Computed values

| formula | case | theory | remark | result |
|---|---|---|---|---|
| reaction of adsorbed cyclo[C(CHC)CHCHCHCH] with adsorbed O to adsorbed cyclo[C(CC)CHCHCHCH] and OH on Mo(110) | - | harmonic transition-state theory on optB88-vdW//rev-vdW-DF2 | the same calculation in rev-vdW-DF2 missed its lab check on barriers | log10 of the forward reaction rate per site in s⁻¹ at unit coverages and 200 °C -6.1; log10 of the forward reaction rate per site in s⁻¹ at unit coverages and 300 °C -2.7; log10 of the forward reaction rate per site in s⁻¹ at unit coverages and 400 °C -0.2; log10 of the reverse rate coefficient in s⁻¹ per surface site at 300 °C, for unit coverages of the reacting species 5.6 |
| elementary step BHBr* + * → BH* + Br* on W(110) | - | harmonic transition-state theory on optB88-vdW//rev-vdW-DF2 | the same calculation in rev-vdW-DF2 missed its lab check on barriers | log10(kf/s⁻¹) at 200 °C 10.3; log10(kf/s⁻¹) at 300 °C 10.7; log10(kf/s⁻¹) at 400 °C 11.0; log10 of the reverse rate coefficient in s⁻¹ per surface site at 300 °C, for unit coverages of the reacting species 2.7 |
| the reaction CH3CCH* → CH3CC* + H* on Ni-terminated δ-Ni2Si(100) (axes b < a < c) | - | harmonic transition-state theory on RPBE//rev-vdW-DF2 | - | log10(kf/s⁻¹) at 200 °C 3.7; log10(kf/s⁻¹) at 300 °C 5.4; log10(kf/s⁻¹) at 400 °C 6.6; log10 of the reverse rate coefficient in s⁻¹ per surface site at 300 °C, for unit coverages of the reacting species 5.9; log10 of the reaction probability per gas-surface collision at 300 °C -2.5 |
| reaction Al(C2H5)2(EtCp)* → Al(C2H5)(EtCp)* + C2H5* on Al/Ni-terminated NiAl(110) | - | harmonic transition-state theory on rev-vdW-DF2 | this method missed its lab check on barriers; a bond is so stretched that an adsorbate may be little more than its pieces; the path may not begin at the reactant's pose | log10(kf/s⁻¹) at 200 °C 9.6; log10(kf/s⁻¹) at 300 °C 10.0; log10(kf/s⁻¹) at 400 °C 10.4 |
| on Ir(211), the step Ir(cyclo-CCH2CH2CHCHCH2CH2CH)(a) → Ir(a) + cyclo-CCH2CH2CHCHCH2CH2CH(a) | - | harmonic transition-state theory on r2SCAN+rVV10//rev-vdW-DF2 | the same calculation in rev-vdW-DF2 missed its lab check on barriers; a much lower path may exist | log10(kf/s⁻¹) at 200 °C -6.2; log10(kf/s⁻¹) at 300 °C -2.6; log10(kf/s⁻¹) at 400 °C -0.1; log10 of the reverse rate coefficient in s⁻¹ per surface site at 300 °C, for unit coverages of the reacting species -0.8 |
| decomposition of adsorbed CH3CHCH to adsorbed CH3CCH and adsorbed H on the silicon-terminated (10-11) face of hexagonal MoSi2 | - | harmonic transition-state theory on optB88-vdW//rev-vdW-DF2 | the same calculation in rev-vdW-DF2 missed its lab check on barriers | log10(kf/s⁻¹) at 200 °C 5.7; log10(kf/s⁻¹) at 300 °C 6.9; log10(kf/s⁻¹) at 400 °C 7.7; log10 of the reverse rate coefficient in s⁻¹ per surface site at 300 °C, for unit coverages of the reacting species 4.7 |
| formation of MoN* and HF* from MoNF* and H* on the (001) facet of β-Mo2N terminated by both molybdenum and nitrogen | - | harmonic transition-state theory on optB88-vdW//rev-vdW-DF2 | the same calculation in rev-vdW-DF2 missed its lab check on barriers; the saddle is only one stage's, and another may be higher; DFT didn't follow the whole path | log10 of the forward reaction rate per site in s⁻¹ at unit coverages and 200 °C -10.5; log10 of the forward reaction rate per site in s⁻¹ at unit coverages and 300 °C -6.3; log10 of the forward reaction rate per site in s⁻¹ at unit coverages and 400 °C -3.4; log10 of the reverse rate coefficient in s⁻¹ per surface site at 300 °C, for unit coverages of the reacting species 12.5 |
| surface reaction CH2N(CH2)NH2_ads → CH2NCH2_ads + NH2_ads over Cu(111) | - | harmonic transition-state theory on r2SCAN+rVV10//rev-vdW-DF2 | the same calculation in rev-vdW-DF2 missed its lab check on barriers | log10(kf/s⁻¹) at 200 °C 6.0; log10(kf/s⁻¹) at 300 °C 7.5; log10(kf/s⁻¹) at 400 °C 8.6; log10 of the reverse rate coefficient in s⁻¹ per surface site at 300 °C, for unit coverages of the reacting species -3.1 |
| cleavage of hydrogen from surface-bound SiH3F, with SiH2F and H both staying adsorbed, on tetragonal WSi2(112) terminated by silicon | - | harmonic transition-state theory on RPBE//rev-vdW-DF2 | - | log10(kf/s⁻¹) at 200 °C 8.3; log10(kf/s⁻¹) at 300 °C 8.8; log10(kf/s⁻¹) at 400 °C 9.2; log10 of the reverse rate coefficient in s⁻¹ per surface site at 300 °C, for unit coverages of the reacting species -0.4; log10 of the reaction probability per gas-surface collision at 300 °C -7.0 |
| surface reaction SiH2CH3* → SiHCH3* + H* on the Si-terminated IrSi(011) surface (axes b < a < c) | - | harmonic transition-state theory on rev-vdW-DF2 | this method missed its lab check on barriers; no saddle was found on the path | log10(kf/s⁻¹) at 200 °C 10.3; log10(kf/s⁻¹) at 300 °C 10.9; log10(kf/s⁻¹) at 400 °C 11.3; log10 of the reverse rate coefficient in s⁻¹ per surface site at 300 °C, for unit coverages of the reacting species 8.4 |
| SiCl3CH3* → CH3* + SiCl3* on Si-terminated TaSi2(10-12) | - | harmonic transition-state theory on optB88-vdW//rev-vdW-DF2 | the same calculation in rev-vdW-DF2 missed its lab check on barriers | log10(kf/s⁻¹) at 200 °C -5.4; log10(kf/s⁻¹) at 300 °C -2.4; log10(kf/s⁻¹) at 400 °C -0.3; log10 of the reverse rate coefficient in s⁻¹ per surface site at 300 °C, for unit coverages of the reacting species -5.0; log10 of the reaction probability per gas-surface collision at 300 °C -14.1 |
| reaction Ru(chd)(CO)2* → Ru(CO)2* + chd* on Ru(0001) | chd: 1,3-cyclohexadiene | harmonic transition-state theory on RPBE//rev-vdW-DF2 | DFT didn't follow the whole path; the saddle is mainly another motion than the bond's breaking | log10(kf/s⁻¹) at 200 °C -0.6; log10(kf/s⁻¹) at 300 °C 1.9; log10(kf/s⁻¹) at 400 °C 3.7; log10 of the reverse rate coefficient in s⁻¹ per surface site at 300 °C, for unit coverages of the reacting species 5.0 |
| RhI2* → RhI* + I* step on the Si-terminated RhSi(011) slab (MnP prototype, axes b < a < c) | - | harmonic transition-state theory on r2SCAN+rVV10//rev-vdW-DF2 | the same calculation in rev-vdW-DF2 missed its lab check on barriers | log10(kf/s⁻¹) at 200 °C 8.2; log10(kf/s⁻¹) at 300 °C 9.0; log10(kf/s⁻¹) at 400 °C 9.5; log10 of the reverse rate coefficient in s⁻¹ per surface site at 300 °C, for unit coverages of the reacting species 11.8 |
| CHCHCHCHCH* → CHCHCH* + C2H2* on Si-terminated CoSi2(111) | - | harmonic transition-state theory on r2SCAN+rVV10//rev-vdW-DF2 | the same calculation in rev-vdW-DF2 missed its lab check on barriers | log10(kf/s⁻¹) at 200 °C 4.5; log10(kf/s⁻¹) at 300 °C 6.0; log10(kf/s⁻¹) at 400 °C 7.0; log10 of the reverse rate coefficient in s⁻¹ per surface site at 300 °C, for unit coverages of the reacting species 3.4 |
| reaction Ru(dmbd)(CO)2* → Ru(dmbd)(CO)* + CO* on Al-terminated RuAl(100) | dmbd: 2,3-dimethylbutadiene | harmonic transition-state theory on RPBE//rev-vdW-DF2 | - | log10(kf/s⁻¹) at 200 °C 4.0; log10(kf/s⁻¹) at 300 °C 5.2; log10(kf/s⁻¹) at 400 °C 6.2; log10 of the reverse rate coefficient in s⁻¹ per surface site at 300 °C, for unit coverages of the reacting species 2.0 |
| reaction CNH* → NH* + C* on Ni/Si-terminated NiSi(010) (axes b < a < c) | - | harmonic transition-state theory on rev-vdW-DF2 | this method missed its lab check on barriers | log10(kf/s⁻¹) at 200 °C 1.8; log10(kf/s⁻¹) at 300 °C 3.8; log10(kf/s⁻¹) at 400 °C 5.2; log10 of the reverse rate coefficient in s⁻¹ per surface site at 300 °C, for unit coverages of the reacting species -3.1 |
| dissociation step Rh(CO)4(ad) → Rh(CO)3(ad) + CO(ad) on Rh(111) precovered with 4.0 × 10¹⁴ CO/cm² | simulation cell of 1.01 nm² in the surface plane | harmonic transition-state theory on r2SCAN+rVV10//rev-vdW-DF2 | the same calculation in rev-vdW-DF2 missed its lab check on clean surfaces' barriers; a ligand is bound by another atom than usual; the slab's lower magnetic state isn't used | log10(kf/s⁻¹) at 200 °C 11.1; log10(kf/s⁻¹) at 300 °C 11.5; log10(kf/s⁻¹) at 400 °C 11.8 |
| dissociation step *CCCC → *CCC + *C on the Al-terminated (110) facet of Al3Ta | - | harmonic transition-state theory on RPBE//rev-vdW-DF2 | - | log10(kf/s⁻¹) at 200 °C -1.6; log10(kf/s⁻¹) at 300 °C 1.1; log10(kf/s⁻¹) at 400 °C 3.0; log10 of the reverse rate coefficient in s⁻¹ per surface site at 300 °C, for unit coverages of the reacting species -5.4 |
| reaction Ti(CH3NCH2)* → Ti* + CH3NCH2* on Si-terminated C49-TiSi2(021) (axes a < c < b) | - | harmonic transition-state theory on RPBE//rev-vdW-DF2 | the surface itself rearranges | log10(kf/s⁻¹) at 200 °C -4.7; log10(kf/s⁻¹) at 300 °C -1.7; log10(kf/s⁻¹) at 400 °C 0.3; log10 of the reverse rate coefficient in s⁻¹ per surface site at 300 °C, for unit coverages of the reacting species 6.2 |
| the reaction Ti(N(CH3)2)2(Cp)* → Ti(N(CH3)2)2* + (Cp)* on Si-terminated TiSi(210) (axes b < c < a) | - | harmonic transition-state theory on rev-vdW-DF2 | this method missed its lab check on barriers; the saddle has no imaginary mode on a rigid slab; the surface itself rearranges; DFT didn't follow the whole path | log10(kf/s⁻¹) at 200 °C 5.8; log10(kf/s⁻¹) at 300 °C 7.3; log10(kf/s⁻¹) at 400 °C 8.3; log10 of the reverse rate coefficient in s⁻¹ per surface site at 300 °C, for unit coverages of the reacting species 7.4 |
| the reaction Pt(MeCp)(CH2)(CH3)2* → Pt(MeCp)(CH3)2* + CH2* on Si-terminated PtSi(011) (axes b < a < c) | - | harmonic transition-state theory on r2SCAN+rVV10//rev-vdW-DF2 | the same calculation in rev-vdW-DF2 missed its lab check on barriers; the barrier may be far too high, as the path may not begin at the reactant's lowest pose | log10(kf/s⁻¹) at 200 °C -2.3; log10(kf/s⁻¹) at 300 °C 0.5; log10(kf/s⁻¹) at 400 °C 2.5; log10 of the reverse rate coefficient in s⁻¹ per surface site at 300 °C, for unit coverages of the reacting species -1.3 |
| reaction Ni(EtCp)2* → Ni(EtCp)* + (EtCp)* on Si-terminated NiSi2(111) | - | harmonic transition-state theory on RPBE//rev-vdW-DF2 | the path may rise further; only an estimate, as no saddle converged | log10(kf/s⁻¹) at 200 °C 5.6; log10(kf/s⁻¹) at 300 °C 7.0; log10(kf/s⁻¹) at 400 °C 8.0; log10 of the reverse rate coefficient in s⁻¹ per surface site at 300 °C, for unit coverages of the reacting species -5.8; log10 of the reaction probability per gas-surface collision at 300 °C -12.7 |
| reaction ScCpCl* → ScCl* + (Cp)* on Al/Sc-terminated Al3Sc(111) | - | harmonic transition-state theory on optB88-vdW//rev-vdW-DF2 | the same calculation in rev-vdW-DF2 missed its lab check on barriers; DFT didn't follow the whole path | log10(kf/s⁻¹) at 200 °C -5.0; log10(kf/s⁻¹) at 300 °C -1.9; log10(kf/s⁻¹) at 400 °C 0.3; log10 of the reverse rate coefficient in s⁻¹ per surface site at 300 °C, for unit coverages of the reacting species 6.9 |
| the reaction SiH2Cl* → SiHCl* + H* on Si-terminated Mo5Si3(110) | - | harmonic transition-state theory on r2SCAN+rVV10//rev-vdW-DF2 | the same calculation in rev-vdW-DF2 missed its lab check on barriers | log10(kf/s⁻¹) at 200 °C 5.2; log10(kf/s⁻¹) at 300 °C 6.7; log10(kf/s⁻¹) at 400 °C 7.7; log10 of the reverse rate coefficient in s⁻¹ per surface site at 300 °C, for unit coverages of the reacting species 5.7 |